K3Nb2O6F [I4/mmm] by r²SCAN → mean atomic volume 14.5 A^3/atom